[LAK ΔSCF on r2SCAN geometries] non-crystalline Ga2O3, O atom (neighbours Ga at 1.86 Å (which has 4 O), Ga at 1.88 Å (5 O), Ga at 1.95 Å (5 O)), defect-free quenched configuration #6 (remark: not checked against measurements; a learned potential made the glass): core-level O 1s binding-energy shift (relative to its element's mean in the defect-free film) = 0.31 eV